Calculated properties

r2SCAN with HSE06 band edges predicts that copper substituting for hafnium in HfZrO4 [#4] (chemically ordered alloy) (remark: less sure for a partly filled d or f shell; the host's gap may be too narrow; this method missed its lab check) has a (+/−) transition level above the valence band of 1.09 eV, a (+/−) transition level below the conduction band of 4.62 eV, a (−/2−) double acceptor level above the valence band of 1.92 eV, a (−/2−) double acceptor level below the conduction band of 3.79 eV, a (2−/3−) triple acceptor level above the valence band of 3.79 eV and a (2−/3−) triple acceptor level below the conduction band of 1.92 eV.
DFT-HSE06 gives antimony substituting for zirconium in zircon-type ZrSiO4 (remark: the host's gap may be too narrow; this method missed its lab check) a (+/−) transition level above the valence band of 3.07 eV and a (+/−) transition level below the conduction band of 3.38 eV.
r2SCAN with HSE06 band edges predicts that a molybdenum interstitial defect in Y3Al5O12 garnet (remark: a lower state may be missing; less sure for a partly filled d or f shell; the host's gap may be too narrow) has a (2+/+) double donor level above the valence band of 4.67 eV, a (2+/+) double donor level below the conduction band of 1.59 eV, a (+/0) donor level above the valence band of 4.97 eV and a (+/0) donor level below the conduction band of 1.28 eV.
r2SCAN+rVV10 gives the In_B–H_ad complex in free-standing monolayer h-BN (remark: such values missed their lab check) a (+/0) donor level above the valence band of -0.51 eV, a (+1/0) charge transition level relative to the vacuum level of -6.55 eV, a (0/−) acceptor level above the valence band of 2.45 eV and a (0/-1) charge transition level relative to the vacuum level of -3.59 eV.
HISS gives a vacancy neighboring a vacancy in Si (spin state with total moment 0 μB for defect charge 0 and 1 μB for defect charge -1) (remark: may be a broken-symmetry spin state; the spin is unsure; this method missed its lab check) a (0/−) acceptor level above the valence band of 1.01 eV and a (0/−) acceptor level below the conduction band of 0.41 eV.
r2SCAN+rVV10 predicts that N_S point defect in a free-standing Cairo-pentagonal PdS2 monolayer (remark: such values missed their lab check) has a (+/0) donor level above the valence band of -0.15 eV, a (+/0) donor level below the conduction band of 1.58 eV, a (+1/0) charge transition level relative to the vacuum level of -5.90 eV, a (0/−) acceptor level above the valence band of 1.61 eV, a (0/−) acceptor level below the conduction band of -0.17 eV and a (0/-1) charge transition level relative to the vacuum level of -4.14 eV.
r2SCAN with HSE06 band edges + a hydrogenic model with r2SCAN's band mass gives carbon substituting for arsenic in CuAu-ordered GaAlAs2 (chemically ordered alloy) (remark: this method missed its lab check) a (0/−) acceptor level above the valence band of 0.04 eV and a (0/−) acceptor level below the conduction band of 1.81 eV.
G0W0 from r2SCAN + r2SCAN relaxation energies predicts that tungsten substituting for zirconium in Pb2ZrTiO6 [#160] (remark: spin-orbit coupling matters here, and is left out; less sure for a partly filled d or f shell; a charge may not be stable; the host's gap is unsure; not converged with the cell's size; not checked against measurements) has a (2+/+) double donor level above the valence band of 3.32 eV.